compound & space group & functional & result \\
\hline
K3Sc3NpS8 & R-3m & r2SCAN+rVV10 & in-plane (ab) electron effective mass 2.4 m₀ \\
C16H14N4O2 & P-1 & r2SCAN+rVV10 & conduction-band effective mass at 6° to the b direction 10 m₀ \\
TlCrGe2Cl8 & P-3 & r2SCAN+U+rVV10 & in-plane (ab) electron effective mass 2.6 m₀; electron effective mass along c 32 m₀ \\
SrS2 (strontium disulfide) & Immm & r2SCAN+rVV10 & electron effective mass along a 0.14 m₀; electron effective mass me* along the b direction 1.2 m₀; electron effective mass along c 47 m₀ \\